Calculated properties

[HSE06] NaLiCoSnO4 (P2/m) (remark: doubtful: the cell and its end members may not have kept one structure): mixing energy relative to Na₂CoSnO₄ and Li₂CoSnO₄ in the P2/m structure = 35.16 meV atom⁻¹